Relaxed structures from a DFT study of Si on Al's site at the perfect basal screw dislocation in AlN (P63mc)

They can include metastable forms and reference structures, such as a clean host or a free molecule. Learned potentials proposed many of the starting structures, and made any amorphous part.

The defect in the dipole's cell (Al287N288Si, charge +1), relaxed in r2SCAN:
576
Lattice="16.2484 -14.9327 1.5532 16.1962 14.9327 -1.5536 0 0 12.4276" pbc="T T T"
N 22.73 7.171 -0.651
Al 10.133 7.763 -0.598
Al 20.933 7.771 -0.478
N 20.942 9.666 -0.457
Al 11.936 10.242 -0.451
N 20.937 4.7 -0.369
Al 11.944 5.284 -0.385
N 11.93 7.181 -0.438
N 17.331 7.18 -0.367
Al 15.536 7.767 -0.36
N 15.538 9.663 -0.362
Al 17.332 10.254 -0.357
N 15.542 4.69 -0.28
Al 17.331 5.285 -0.292
N 17.327 12.15 -0.289
Al 15.536 12.736 -0.264
N 11.928 2.194 -0.162
Al 20.907 2.803 -0.216
N 17.321 2.198 -0.12
Al 15.531 2.792 -0.131
N 15.558 -0.296 0.12
Al 17.342 0.3 0.094
N 20.946 -0.303 0.181
Al 11.959 0.293 0.16
N 3.771 2.201 0.182
N 25.486 2.216 0.217
Al 29.054 2.798 0.202
N 17.349 -2.783 0.289
Al 15.556 -2.193 0.266
Al 22.705 0.31 0.256
N 11.962 -2.795 0.359
Al 20.95 -2.204 0.382
N 10.2 -0.304 0.352
Al 10.177 -2.187 0.503
Al 7.442 2.792 0.518
N 10.163 -5.272 0.624
Al 22.755 -4.676 0.623
N 22.744 -2.772 0.592
N 7.439 4.688 0.581
Al 25.439 5.264 0.615
N 26.387 -5.268 0.931
Al 6.538 -4.671 0.931
N 9.214 7.176 0.939
Al 23.644 7.767 0.873
N 6.526 -2.774 0.96
Al 26.398 -2.198 1.049
N 23.667 4.677 0.979
Al 9.225 5.274 0.953
Al 23.644 2.797 1.067
N 20.026 7.184 1.091
Al 12.839 7.765 1.122
N 12.842 9.66 1.109
Al 20.029 10.255 1.113
N 28.185 -2.792 1.195
Al 4.734 -2.198 1.172
N 26.413 -0.299 1.19
N 9.178 2.191 1.236
N 12.849 4.69 1.195
Al 20.021 5.293 1.182
N 14.634 7.178 1.194
Al 18.23 7.771 1.178
N 18.235 9.666 1.187
Al 14.637 10.247 1.193
Al 6.481 0.328 1.303
N 18.234 4.695 1.27
Al 14.641 5.282 1.258
N 14.636 12.144 1.273
Al 18.23 12.739 1.273
N 4.721 -0.301 1.372
N 31.776 -0.295 1.432
Al 28.18 0.28 1.396
N 14.628 2.197 1.439
N 19.998 2.197 1.373
Al 12.84 2.795 1.377
Al 18.214 2.796 1.411
Al 1.121 0.299 1.458
N 14.631 -12.739 1.661
Al 18.24 -12.135 1.697
N 12.873 -0.3 1.729
N 18.248 -0.297 1.674
Al 14.652 0.297 1.655
Al 20.027 0.305 1.686
N 28.153 2.183 1.726
N 18.253 -10.237 1.84
N 14.657 -2.789 1.836
Al 18.249 -2.196 1.835
Al 4.681 2.808 1.778
N 12.866 -10.249 1.915
Al 14.667 -9.651 1.853
Al 20.046 -9.64 1.928
N 14.652 -7.759 1.915
Al 18.251 -7.163 1.931
N 18.253 -5.268 1.921
Al 14.657 -4.682 1.917
N 20.042 -2.785 1.936
Al 12.866 -2.194 1.884
N 23.725 -0.289 1.947
Al 9.223 0.279 1.899
N 6.435 2.18 1.938
Al 26.397 2.798 1.889
N 20.045 -7.747 2.016
Al 12.86 -7.169 1.988
N 12.862 -5.28 1.998
Al 20.049 -4.683 1.994
N 9.239 -2.776 2.102
N 26.383 4.675 2.103
Al 6.504 5.272 2.123
N 9.247 -7.78 2.16
Al 23.668 -7.169 2.234
N 23.676 -5.263 2.201
Al 9.249 -4.671 2.194
Al 23.675 -2.194 2.157
N 7.459 -5.269 2.459
Al 25.47 -4.681 2.469
Al 7.456 -2.184 2.502
Al 22.723 5.277 2.546
N 22.731 7.169 2.451
Al 10.132 7.762 2.508
N 25.46 -2.774 2.558
N 10.157 4.687 2.553
Al 20.933 7.77 2.627
N 20.942 9.666 2.649
N 3.824 -2.783 2.725
N 7.502 -0.291 2.71
N 22.655 2.177 2.722
N 20.932 4.703 2.736
Al 11.944 5.284 2.721
N 11.93 7.181 2.668
N 17.331 7.18 2.74
Al 15.535 7.767 2.747
N 15.538 9.662 2.745
Al 11.936 10.238 2.656
Al 17.332 10.253 2.75
Al 29.093 -2.205 2.779
Al 25.442 0.254 2.767
Al 10.153 2.801 2.778
N 15.541 4.69 2.827
Al 17.33 5.285 2.815
N 17.328 12.149 2.818
Al 15.537 12.735 2.843
N 29.094 -0.307 2.93
N 11.928 2.194 2.945
Al 20.896 2.807 2.885
N 2.025 -0.295 2.986
Al 3.808 0.31 2.974
Al 30.876 0.289 3.007
N 17.318 2.198 2.989
Al 15.529 2.792 2.976
N 17.336 -12.736 3.224
Al 15.551 -12.144 3.24
N 15.557 -0.296 3.227
Al 17.34 0.3 3.202
N 20.942 -0.304 3.288
Al 11.958 0.293 3.267
N 3.771 2.201 3.289
Al 29.065 2.788 3.296
N 15.558 -10.248 3.389
Al 17.353 -9.648 3.401
N 17.348 -2.784 3.396
Al 15.556 -2.193 3.373
Al 22.699 0.318 3.358
N 25.393 2.182 3.399
N 20.954 -10.226 3.481
Al 11.974 -9.646 3.502
N 11.954 -7.758 3.549
N 17.348 -7.754 3.476
Al 15.556 -7.165 3.47
N 15.556 -5.272 3.471
Al 17.351 -4.68 3.466
N 11.962 -2.798 3.466
Al 20.95 -2.204 3.489
N 10.2 -0.305 3.459
Al 20.956 -7.166 3.587
N 20.961 -5.267 3.565
Al 11.959 -4.688 3.561
Al 10.177 -2.188 3.611
Al 7.442 2.792 3.625
Al 10.16 -7.169 3.706
N 10.162 -5.276 3.729
Al 22.754 -4.676 3.729
N 22.744 -2.773 3.698
N 7.439 4.689 3.688
Al 25.446 5.273 3.712
N 22.751 -7.759 3.762
N 26.386 -5.269 4.037
Al 6.537 -4.67 4.038
N 9.214 7.175 4.046
Al 23.644 7.768 3.98
N 6.525 -2.773 4.066
Al 23.654 2.791 4.142
N 23.663 4.682 4.082
Al 9.225 5.274 4.06
Al 26.401 -2.204 4.158
N 20.027 7.185 4.198
Al 12.84 7.763 4.229
N 12.843 9.657 4.216
Al 20.029 10.254 4.22
N 28.186 -2.8 4.304
Al 4.734 -2.197 4.279
N 26.422 -0.312 4.308
N 9.178 2.191 4.343
N 12.849 4.69 4.302
Al 20.021 5.294 4.289
N 14.635 7.177 4.301
Al 18.23 7.771 4.285
N 18.235 9.665 4.295
Al 14.638 10.246 4.299
Al 6.481 0.328 4.41
N 18.233 4.695 4.376
Al 14.641 5.281 4.366
N 14.637 12.143 4.38
Al 18.23 12.738 4.38
N 4.72 -0.301 4.479
N 31.78 -0.299 4.541
Al 28.183 0.28 4.501
N 14.629 2.197 4.548
N 19.996 2.198 4.479
Al 12.84 2.795 4.485
Al 18.213 2.797 4.519
Al 1.122 0.298 4.566
N 14.65 -12.742 4.777
Al 18.239 -12.136 4.804
N 12.873 -0.3 4.836
N 18.247 -0.297 4.781
Al 14.651 0.297 4.763
Al 20.026 0.306 4.793
N 28.141 2.183 4.828
N 18.253 -10.238 4.947
N 14.658 -2.788 4.943
Al 18.249 -2.196 4.942
Al 4.68 2.808 4.885
N 12.871 -10.251 5.024
Al 14.666 -9.653 4.961
Al 20.046 -9.641 5.034
N 14.654 -7.759 5.023
Al 18.251 -7.163 5.038
N 18.253 -5.268 5.028
Al 14.657 -4.681 5.024
N 20.042 -2.785 5.043
Al 12.866 -2.195 4.991
Al 9.223 0.278 5.005
N 6.435 2.179 5.045
Al 26.371 2.791 4.994
N 20.045 -7.747 5.123
Al 12.863 -7.165 5.097
N 12.863 -5.276 5.107
Al 20.049 -4.683 5.101
N 23.727 -0.297 5.054
N 9.239 -2.778 5.208
N 26.375 4.674 5.214
Al 6.503 5.272 5.23
N 9.242 -7.765 5.274
Al 23.667 -7.17 5.341
N 23.675 -5.265 5.308
Al 9.249 -4.675 5.3
Al 23.675 -2.197 5.263
N 7.456 -5.266 5.566
Al 25.469 -4.686 5.574
Al 7.456 -2.185 5.608
Al 22.725 5.276 5.646
N 22.729 7.171 5.558
Al 10.133 7.761 5.615
N 25.459 -2.781 5.665
N 10.156 4.687 5.66
Al 20.934 7.77 5.735
N 3.825 -2.784 5.832
N 7.502 -0.291 5.817
N 22.658 2.174 5.824
N 20.933 4.703 5.842
Al 11.944 5.283 5.829
N 11.93 7.18 5.776
N 17.332 7.18 5.847
N 20.941 9.666 5.756
Al 11.938 10.235 5.763
Al 29.095 -2.206 5.884
Al 25.443 0.254 5.87
Al 10.153 2.8 5.885
N 15.542 4.689 5.935
Al 17.332 5.285 5.923
Al 15.536 7.766 5.854
N 15.539 9.662 5.852
Al 17.333 10.253 5.857
N 17.328 12.149 5.926
Al 15.537 12.735 5.949
N 29.098 -0.307 6.038
Al 20.9 2.806 5.988
N 2.025 -0.296 6.095
Al 3.808 0.31 6.082
Al 30.878 0.29 6.112
N 11.928 2.194 6.052
N 17.322 2.198 6.098
Al 15.531 2.792 6.085
N 17.34 -12.736 6.334
Al 15.555 -12.144 6.349
N 15.557 -0.295 6.334
Al 17.341 0.3 6.309
N 20.944 -0.305 6.394
Al 11.958 0.292 6.374
N 3.771 2.201 6.397
Al 29.06 2.788 6.393
N 15.561 -10.248 6.498
Al 17.354 -9.649 6.509
N 17.349 -2.784 6.504
Al 15.556 -2.193 6.481
Al 22.701 0.32 6.456
N 20.954 -10.227 6.588
Al 11.968 -9.652 6.604
N 17.349 -7.754 6.583
Al 15.557 -7.165 6.577
N 15.557 -5.272 6.579
Al 17.351 -4.68 6.573
N 11.962 -2.797 6.573
Al 20.95 -2.204 6.596
N 10.2 -0.306 6.566
N 25.396 2.18 6.56
N 11.952 -7.759 6.656
Al 20.956 -7.167 6.694
N 20.961 -5.267 6.672
Al 11.96 -4.686 6.668
Al 10.177 -2.19 6.717
Al 7.442 2.792 6.732
Al 10.158 -7.166 6.813
N 10.163 -5.272 6.838
Al 22.754 -4.678 6.836
N 22.744 -2.774 6.807
N 7.439 4.688 6.795
Al 25.445 5.276 6.811
N 22.75 -7.76 6.869
N 26.387 -5.27 7.144
Al 6.537 -4.669 7.145
Al 23.643 7.768 7.086
N 6.525 -2.772 7.174
Al 23.653 2.797 7.237
N 23.662 4.686 7.189
Al 9.225 5.274 7.167
N 9.214 7.176 7.153
Al 26.403 -2.214 7.258
N 20.028 7.184 7.307
Al 12.84 7.762 7.336
N 12.844 9.656 7.324
Al 20.03 10.254 7.328
N 28.189 -2.802 7.41
Al 4.734 -2.197 7.385
N 26.429 -0.322 7.406
N 12.85 4.69 7.409
Al 20.025 5.292 7.397
N 14.636 7.177 7.408
Al 18.231 7.77 7.392
N 18.235 9.665 7.402
Al 14.638 10.246 7.406
Al 6.481 0.327 7.517
N 9.178 2.19 7.45
N 18.237 4.694 7.484
Al 14.642 5.281 7.473
N 14.635 12.144 7.487
Al 18.23 12.738 7.487
N 4.72 -0.301 7.586
Al 28.186 0.278 7.602
N 20.01 2.198 7.591
Al 12.84 2.795 7.592
Al 18.222 2.796 7.628
N 31.778 -0.298 7.65
Al 1.121 0.298 7.674
N 14.629 2.197 7.655
N 14.646 -12.742 7.885
Al 18.239 -12.137 7.913
N 12.873 -0.3 7.943
N 18.25 -0.296 7.888
Al 14.652 0.297 7.87
Al 20.03 0.305 7.9
N 28.142 2.182 7.938
Al 18.25 -2.195 8.049
Al 4.681 2.808 7.993
N 12.869 -10.252 8.131
N 18.253 -10.238 8.055
Al 14.665 -9.654 8.066
Al 20.046 -9.641 8.142
N 14.654 -7.76 8.13
Al 18.251 -7.163 8.145
N 18.253 -5.268 8.135
Al 14.657 -4.682 8.131
N 14.658 -2.788 8.051
Al 12.866 -2.195 8.098
Al 9.223 0.278 8.112
Al 26.384 2.805 8.103
N 20.045 -7.747 8.23
Al 12.863 -7.166 8.2
N 12.863 -5.277 8.215
Al 20.049 -4.683 8.208
N 20.043 -2.784 8.15
N 23.735 -0.297 8.168
N 6.435 2.179 8.152
N 9.239 -2.778 8.316
N 26.377 4.68 8.318
Al 6.504 5.272 8.338
N 9.242 -7.763 8.383
Al 23.667 -7.171 8.448
N 23.675 -5.265 8.415
Al 9.249 -4.676 8.408
Al 23.674 -2.203 8.371
N 7.456 -5.266 8.673
Al 25.469 -4.688 8.681
Al 7.456 -2.186 8.716
N 22.732 7.171 8.667
Al 10.133 7.762 8.723
N 25.46 -2.782 8.769
N 10.157 4.688 8.767
Al 22.726 5.276 8.754
Al 20.935 7.77 8.842
N 3.825 -2.784 8.939
N 7.502 -0.292 8.924
Al 11.944 5.284 8.936
N 11.93 7.181 8.883
N 20.942 9.666 8.864
Al 11.939 10.235 8.87
Al 29.093 -2.208 8.991
Al 25.454 0.21 8.956
N 22.699 2.179 8.95
Al 10.153 2.801 8.992
N 15.543 4.689 9.042
N 20.939 4.699 8.95
Al 17.333 5.284 9.03
N 17.332 7.18 8.954
Al 15.536 7.767 8.961
N 15.538 9.663 8.96
Al 17.333 10.253 8.964
N 17.328 12.149 9.033
N 29.092 -0.302 9.147
Al 20.921 2.803 9.099
Al 15.537 12.735 9.056
N 2.026 -0.296 9.201
Al 3.808 0.31 9.188
Al 30.875 0.287 9.221
N 11.928 2.194 9.159
N 17.324 2.198 9.204
Al 15.532 2.792 9.191
N 17.334 -12.736 9.444
N 15.559 -0.295 9.441
Al 17.343 0.3 9.416
Al 15.548 -12.146 9.457
N 20.951 -0.301 9.501
Al 11.958 0.293 9.481
N 3.771 2.201 9.503
Al 29.05 2.796 9.491
N 15.559 -10.25 9.606
Al 17.354 -9.649 9.615
N 17.349 -2.783 9.611
Al 15.556 -2.193 9.587
Al 22.71 0.318 9.575
N 20.954 -10.227 9.695
Al 11.97 -9.647 9.704
N 17.348 -7.754 9.69
Al 15.556 -7.165 9.684
N 15.556 -5.272 9.686
Al 17.351 -4.679 9.68
N 11.962 -2.798 9.681
Al 20.952 -2.203 9.702
N 10.2 -0.305 9.673
N 11.954 -7.759 9.763
Al 20.956 -7.167 9.801
N 20.961 -5.267 9.779
Al 11.959 -4.688 9.776
Al 10.177 -2.189 9.824
N 25.465 2.251 9.763
Al 7.442 2.793 9.839
Al 10.158 -7.171 9.922
N 10.161 -5.276 9.948
Al 22.754 -4.678 9.944
N 22.745 -2.775 9.914
N 7.439 4.689 9.902
Al 25.44 5.258 9.906
N 22.751 -7.759 9.976
Al 23.646 7.762 10.196
N 26.386 -5.268 10.252
Al 6.538 -4.671 10.252
N 6.526 -2.774 10.282
N 23.663 4.691 10.305
Al 9.225 5.275 10.274
N 9.214 7.176 10.261
Al 26.401 -2.224 10.366
Al 23.656 2.802 10.397
N 20.028 7.182 10.413
Al 12.84 7.764 10.444
N 12.843 9.659 10.432
Al 20.03 10.254 10.434
N 28.189 -2.801 10.517
Al 4.735 -2.198 10.492
N 26.42 -0.331 10.5
N 12.85 4.69 10.516
Al 20.025 5.29 10.503
N 14.635 7.178 10.515
Al 18.231 7.77 10.499
N 18.235 9.665 10.509
Al 14.637 10.248 10.514
Al 6.481 0.328 10.624
N 9.178 2.191 10.557
N 18.237 4.694 10.591
Al 14.641 5.281 10.579
N 14.633 12.147 10.594
Al 18.23 12.739 10.594
N 4.721 -0.301 10.693
Al 28.167 0.263 10.706
N 20.012 2.197 10.694
Al 12.84 2.795 10.698
Al 18.223 2.795 10.732
N 31.779 -0.298 10.755
Al 1.122 0.298 10.78
N 14.629 2.197 10.761
N 14.629 -12.742 11
Al 18.24 -12.136 11.019
N 12.873 -0.3 11.05
N 18.251 -0.296 10.995
Al 14.652 0.297 10.976
Al 20.031 0.305 11.006
N 28.044 2.22 11.055
Al 4.681 2.808 11.099
N 12.869 -10.255 11.235
N 18.253 -10.238 11.162
Al 14.667 -9.652 11.172
Al 20.046 -9.641 11.248
N 14.652 -7.76 11.237
N 18.253 -5.268 11.242
Al 14.657 -4.682 11.238
N 14.657 -2.788 11.157
Al 12.866 -2.194 11.204
Al 18.25 -2.195 11.156
Al 9.223 0.279 11.219
Si 26.369 2.8 11.212
N 20.045 -7.747 11.337
Al 12.86 -7.168 11.308
Al 18.251 -7.163 11.251
N 12.862 -5.28 11.324
Al 20.049 -4.682 11.315
N 20.043 -2.784 11.256
N 23.73 -0.294 11.27
N 6.436 2.179 11.258
N 9.239 -2.776 11.423
N 26.387 4.577 11.406
Al 6.504 5.272 11.444
N 9.249 -7.783 11.499
N 23.675 -5.265 11.522
Al 9.249 -4.672 11.514
Al 23.675 -2.198 11.478
Al 23.668 -7.17 11.555
N 7.459 -5.271 11.78
Al 25.469 -4.685 11.791
Al 7.456 -2.184 11.823
N 25.46 -2.779 11.879
N 10.157 4.687 11.874
Al 22.723 5.28 11.864
N 3.825 -2.783 12.046
N 7.502 -0.291 12.031
Al 29.092 -2.202 12.097
Al 25.454 0.245 12.05
N 22.678 2.174 12.064
Al 10.153 2.801 12.099
N 29.086 -0.29 12.242
N 2.026 -0.295 12.307
Al 3.808 0.31 12.295
Al 30.874 0.291 12.324
N 17.335 -12.735 12.547
Al 15.552 -12.141 12.561
N 15.559 -10.246 12.711
Al 17.355 -9.647 12.722
N 20.954 -10.226 12.802
Al 11.985 -9.659 12.81
N 17.348 -7.753 12.797
Al 15.556 -7.165 12.79
N 15.557 -5.272 12.792
Al 17.351 -4.679 12.786
N 11.943 -7.775 12.87
Al 20.956 -7.166 12.908
N 20.962 -5.266 12.886
Al 11.96 -4.683 12.882
Al 10.158 -7.159 13.027
N 22.751 -7.759 13.083
